[PBEsol] CdHg6SeTe2S4 (Cm): bulk elastic modulus = 50 GPa
[PBEsol] Mg₃SSe₂ (No. 8): bulk elastic modulus = 51 GPa
[PET-OMat-S (machine-learned potential)] ZnScAlSnN4 (Pm): bulk elastic modulus = 141 GPa
[PBEsol] PTaTi₂ (No. 63): bulk elastic modulus = 186 GPa
[HSE06] ordered Mg₀.₂₅Hg₀.₂₅Zn₀.₅Se (No. 82): bulk elastic modulus = 55 GPa
[r2SCAN] BeGe₂MgP₃Sb (No. 1): bulk elastic modulus = 70 GPa
[PBEsol] AlOTi₃ (No. 63): bulk elastic modulus = 153 GPa
[PET-OMat-S+D3(BJ) (machine-learned potential)] SrYCuSTe2 (Cmcm): bulk elastic modulus = 53 GPa
[HSE06] Hf₂NbSb (No. 123): bulk elastic modulus = 136 GPa
[r2SCAN] MgP₂Pb (No. 122): bulk elastic modulus = 55 GPa
[PET-OMAD-S (machine-learned potential)] ordered MgSe₀.₄S₀.₄Te₀.₂ (No. 8): bulk elastic modulus = 64 GPa
[EAM (force field)] Pt4Cu3Al (C2/m) (remark: doubtful: it relaxed to a cell whose proportions differ from the given one's by over 8%): bulk elastic modulus = 193 GPa
[MACE-MPA-0 (machine-learned potential)] Ba₂FeO₉Sn₂Sr (No. 156): bulk elastic modulus = 123 GPa
[PBEsol] As₂Cs₄Mg (No. 166): bulk elastic modulus = 12 GPa
[PET-OMAD-S (machine-learned potential)] ordered CdS₀.₂Se₀.₈ (No. 82): bulk elastic modulus = 53 GPa
[PET-OMat-S (machine-learned potential)] Co₄NiPd (No. 187): bulk elastic modulus = 177 GPa
[rVV10] S₃SeTaW (No. 8): bulk elastic modulus = 55 GPa
[rVV10] Hf₂PtS₄Se₂ (No. 156): bulk elastic modulus = 41 GPa
[PET-MAD-S 1.6 (machine-learned potential)] Pd₅Pt₃Si (No. 44): bulk elastic modulus = 176 GPa
[PET-MAD-S 1.6 (machine-learned potential)] Ba2Pt6GeAs (R-3m): bulk elastic modulus = 120 GPa
[PBEsol] Rb₃S₂Se₂Ta (No. 42): bulk elastic modulus = 16 GPa
[MACE-MPA-0 (machine-learned potential)] B₃CRu₂ (No. 42): bulk elastic modulus = 303 GPa
[SevenNet-0 (machine-learned potential)] Mo₃Sb (No. 223): bulk elastic modulus = 205 GPa
[rVV10] CNiO₅ (No. 1): bulk elastic modulus = 38 GPa
[r2SCAN] F₆NiRh (No. 149): bulk elastic modulus = 87 GPa
[PBEsol] Hf5ZrO6 (P-6): bulk elastic modulus = 224 GPa
[PBEsol] Mo₅Ta₃ (No. 229): bulk elastic modulus = 256 GPa
[HSE06] AlMo₂W (No. 131): bulk elastic modulus = 257 GPa
[PBEsol] AlGaS₃ (No. 9): bulk elastic modulus = 31 GPa
[SevenNet-0 (machine-learned potential)] Cs₄CuRbSb₂ (No. 166): bulk elastic modulus = 14 GPa
[PET-OMAD-S (machine-learned potential)] ordered CdSiAs₁.₅P₀.₅ (No. 5): bulk elastic modulus = 69 GPa
[MACE-MPA-0+D3(BJ) (machine-learned potential)] SnGe2SiTe5S3 (P1): bulk elastic modulus = 28 GPa